Computed values

- CuAu-I ordered InGaAs2 (P-4m2), Tc on Ga's site, In and Ga in alternate (001) planes (the real alloy is mostly random), charge 0: r²SCAN mean Bader charge per atom for 4 As atoms lying 2.4 Å from the defect center -0.58 e, mean Bader charge per atom for 4 Ga atoms lying 4.1 Å from the defect center 0.66 e, mean Bader charge per atom for 7 In atoms lying 4.2 Å from the defect center 0.69 e
- gaseous MoHF4, name: tetrafluorohydridomolybdenum: G0W0@ωB97X-D3(BJ)//ωB97X-D3(BJ) (remark: not checked against measurements) ionisation energy of occupied level 7, counted from the highest, degenerate levels grouped 15.4 eV, ionisation energy of occupied level 8, counted from the highest, degenerate levels grouped 15.9 eV, ionisation energy of occupied level 9, counted from the highest, degenerate levels grouped 16.6 eV, ionisation energy of occupied level 10, counted from the highest, degenerate levels grouped 17.2 eV, ionisation energy of occupied level 11, counted from the highest, degenerate levels grouped 17.7 eV, ionisation energy of occupied level 12, counted from the highest, degenerate levels grouped 17.8 eV
- (0001)-oriented α-Al2O3 with its surface hydroxylated to 15.3 bridging OH per nm², N atom (in a molecule with no bond to the surface; bonded to 2 H and C; accepting an H bond from O, donating an H bond to O) of intact adsorbed BuNH2, surface coverage 0.73 nm⁻²: PBEsol ΔSCF on r2SCAN+rVV10 geometries N 1s core ionization energy (relative to the vacuum level of the surface with no adsorbate, calibrated using one experimental peak) 403.88 eV
- antipolar orthorhombic (Pbca) Hf0.5Zr0.5O2 with Se on 6.25% of the anion sites, stress-free, one quasi-random Hf16Zr16O60Se4 cell: HSE06 on r2SCAN+rVV10 geometries (remark: not checked against measurements; the antipolar phase is strongly distorted) theoretical band gap (counting any defect levels) 2.53 eV
- GaN, Ge_Ga-Fe_Ga pair, charge 0, spin 2, about C1 symmetry, nucleus: Ga with 4 N at 1.92 to 1.96 Å, 3.15 Å from the atom with the most spin, the lower in isotropic coupling's size of 2 such: HSE06 (remark: the isotropic part lacks core polarization) ⁶⁹Ga isotropic hyperfine coupling 9.69 MHz, anisotropic part (A∥ − a_iso)/2 of the ⁶⁹Ga hyperfine interaction 0.72 MHz
- atomic N on the Si-terminated C49-TiSi2(021) surface, axes a < c < b, the most weakly bound atom of an adsorbed layer of 4.9 N atoms/nm² (4 per cell), with the others left on the surface, most stable site: rev-vdW-DF2 (remark: the real surface would probably be partly covered by its own adatoms) vertical offset of N above the highest atoms of the clean substrate 0.17 Å, N–Si nearest-neighbour distance 1.73 Å, N–Ti nearest-neighbour distance 2.26 Å, distance d_N–N to the nearest neighbouring N of the overlayer 2.72 Å, QTAIM charge of N -2.03 e
- Cu in place of one Ti atom 3.1 Å below the Si/Ti-terminated TiSi(210) surface, axes b < c < a: BEEF-vdW on rescaled rev-vdW-DF2 geometries (remark: the same calculation in rev-vdW-DF2 missed its lab check on pure metals) formation energy of substitutional Cu on the Ti site (referenced to the elemental solids) 2.69 eV, energy of segregation from the corresponding site 5.1 Å deep to this site (negative if favorable) -0.14 eV
- amorphous In-Ga-Zn oxide (In:Ga:Zn = 1:3:2), O atom (bonded to 3 Ga and 1 Zn; 2.65 Å from the defect) at an O vacancy holding two H (charge +2; as one H on metal and a hydroxyl; the missing O was bonded to 1 Ga and 3 Zn; nearest metals Zn at 1.8 Å, Zn at 1.9 Å, Ga at 2.2 Å, Zn at 2.9 Å and Ga at 3.3 Å): r²SCAN (remark: such values missed their lab check; a learned potential made the glass) ¹⁷O quadrupolar coupling constant C_Q 2.52 MHz, η_Q 0.57
- cubic ScAl (Pm-3m), Ta_Al center: RPBE on r2SCAN geometries (remark: not checked against measurements) solution energy of Ta relative to bulk Ta and bulk Al 0.54 eV
- cubic ordered Mg0.125Zn0.875Se (F-43m), Ta_Mg center, ordered alloy, under the most favorable growth conditions for the defect, Δμ_Ta = -0.07 eV and Δμ_Mg = -1.49 eV relative to the elemental phases: r2SCAN with HSE06 band edges (remark: an unsure finite-size correction; not checked against measurements) ΔE_f(q = +3) with the Fermi energy at the VBM -1.03 eV
- (Ga, V) co-doped monoclinic ZrO2 (P21/c) with 3.12% Ga and 3.12% V on the cation sites, stress-free, Zr30GaVO64 SQS supercell, one configuration: LDA (remark: not checked against measurements) ΔE vs. Pca2_1 -36.3 meV per formula unit
- SiO2 on Si0.75Ge0.25(110) strained to Si, Si dangling bond (backed by three Si, a centre of the Pb family) near the interface, 0.7 Å into the Si0.75Ge0.25 from interface 2, total charge 0, reaction: Si• + HF → Si-F + H: LC-ωPBE (remark: one path at one site in one model; the released atom ends up bonded, not free; not checked against measurements) formation energy of the initial state from the neutral dangling bond and gas-phase HF 0.46 eV, energy of the transition state with respect to the neutral dangling bond plus free HF 1.62 eV, energy change from the isolated neutral dangling bond and gaseous HF to the final state 0.38 eV
- elementary step *NH → *H + *N on the Si/Ti-terminated (0001) surface of Ti5Si3: RPBE//rev-vdW-DF2 (remark: not checked against measurements; the program warned about an electronic state; an adsorbed atom has sunk below the surface) energy change of the surface reaction, each species adsorbed on its own -2.40 eV
- zircon-type ZrSiO4, Y_Zr-F_O pair, charge +1, spin 1/2, about C1 symmetry, nucleus: O with 1 Si at 1.60 Å, 1 Zr at 2.21 Å and 1 Y at 2.33 Å, 2.53 Å from the atom with the most spin: HSE06 net p-electron spin within the atom's projector augmented-wave sphere 0.049 electrons
- reaction Co(iPr-dad)2* → Co(CH3CH(CH3)NCHCNCH(CH3)CH3)(iPr-dad)* + H* on Si-terminated CoSi2(111) precovered with 0.7 iPr-dad per nm², 1.49 nm² cell, iPr-dad: 1,4-diisopropyl-1,4-diazabutadiene: rev-vdW-DF2 stretched C-H bond length in the TS geometry (bond breaking) 1.43 Å, rigid-slab imaginary frequency at the first-order saddle point, given as a positive number 906 1/cm, net adsorbate charge at the transition state from Bader analysis -0.41 e, ΔZPE‡ (forward) -0.12 eV
- elementary step Si2H6* → SiH3SiH2* + H* on the Si termination of NiSi2(111) at 9.5 nm⁻² Cl precoverage, periodic surface cell of 1.15 square nanometres: RPBE//rev-vdW-DF2 (remark: the surface itself rearranges; the layer rearranges into a higher form than its reference, and a lower one may exist; it binds differently on the clean surface) change in transition-state energy from the clean surface, with both energies relative to the gas 1.86 eV
- amorphous InGaO_x (In/Ga = 1/5), H atom (of a hydroxyl; nearest O at 0.978 and 1.75 Å; its O has Ga at 1.91 Å (which has 6 O), Ga at 2.13 Å (4 O), Ga at 2.18 Å (5 O)) at interstitial H (charge -1; as a hydroxyl; nearest metals Ga at 2.2 Å, Ga at 2.3 Å, Ga at 2.3 Å, Ga at 2.6 Å and Ga at 2.7 Å): LAK on r2SCAN geometries (remark: such values missed their lab check, which had only other elements; a learned potential made the glass; metals trap two of the electrons, and in HSE06 such forms are almost never as stable as charge +1; includes a lasting rearrangement of the glass) NQCC C_Q for ²H 0.241 MHz, η_Q 0.07
- gas-phase oxygen transfer Rh(Me-amd)(CO)2 + N2O → RhO(Me-amd)(CO)2 + N2, Me-amd: N,N'-dimethylacetamidinate: ωB97M-V//ωB97X-D3(BJ) (remark: this method missed its lab check on activation energies; part of the path wasn't followed, so the barrier may be higher; a far lower saddle may exist) enthalpic barrier at 298 K from infinitely separated reactants along the singlet reaction path 175.0 kJ/mol
- cubic Rh (Fm-3m), brittle cleavage along a (111) sheet of Se solutes occupying Rh lattice sites, Se coverage 4.0 atoms nm⁻² or 1 per 4 primitive 1×1 cells, no net cell charge, cleavage through a 2.19 Å interlayer gap: PBEsol on rescaled r2SCAN geometries (remark: not checked against measurements; may be of another magnetic state) relaxed work of separation W_sep (both surfaces combined) 3.68 J/m2
- amorphous InGaZnO4 of low density (4.75 g/cm³), O atom (neighbours Ga at 1.84 Å (which has 4 O), Ga at 1.96 Å (4 O), In at 2.08 Å (4 O)), defect-free, quenched sample 6, 1 eV broadening, energy scale calibrated to ZnO's measured peak: LAK with a full core hole on r2SCAN geometries (remark: not checked against measurements; a learned potential made the glass) oxygen K-edge photoabsorption cross section at peak 1 of 2 1.05 Mb, O K-edge absorption cross section at the 2nd of 2 peaks 0.88 Mb
- elementary step ScBr3(ads) + H(ads) → ScBr2(ads) + HBr(ads) on ScSi(010) (Sc/Si termination, axes c < a < b): harmonic transition-state theory on r2SCAN+rVV10//rev-vdW-DF2 (remark: the same calculation in rev-vdW-DF2 missed its lab check on barriers; the path's real top is probably higher; probably too high; only an estimate, as no saddle converged) log10 of the forward rate constant in site⁻¹ s⁻¹ at 200 °C and unit coverages -20.4, log10 of the forward rate constant in site⁻¹ s⁻¹ at 300 °C and unit coverages -14.2, log10 of the forward rate constant in site⁻¹ s⁻¹ at 400 °C and unit coverages -9.9
- beta-Ga2O3, C_i center, charge +1, spin 1/2, about C1 symmetry, nucleus: O with 1 C at 1.34 Å and 2 Ga at 1.93 to 2.05 Å, 1.34 Å from the atom with the most spin: DD-PBE0 on HSE06 geometries (remark: this charge is never the stable one) isotropic hyperfine interaction with the oxygen-17 nucleus -5.58 MHz, ¹⁷O dipolar hyperfine coupling T (A∥ = a_iso + 2T) -14.3 MHz, net spin within the atom's Voronoi cell 0.077 electrons
- β-Si3N4(0001) slab capped with 6.0 OH/nm² and 6.0 NH/nm², etch step (*N)2(*NH)SiF + HCl(g) → (*N)(*NH)SiClF + *NH (HCl breaking the Si-N back bond (to *N)), lateral cell size: 1.50 nm²: rev-vdW-DF2//r2SCAN+rVV10 (remark: not checked against measurements; the surface is metastable, as it has a lower form) energy of adsorption before reaction (negative = favourable) -0.34 eV
- V_O near the a-La2O3/a-HfO2 interface, at a depth of 1.3 Å in amorphous HfO2 from interface 1, with 3 Hf and 1 La nearest neighbors: r²SCAN (remark: one site in one model; one charge is only metastable; the glass itself may hold the carrier; the defect moves or rebonds away from this site; a nearby site is lower; a lower state of another sort isn't counted; includes a wider rearrangement of the stack; a lower structure may be missing; the same calculation in HSE06 missed its lab check) (+2/+1) charge transition level above the a-La2O3 VBM 3.76 eV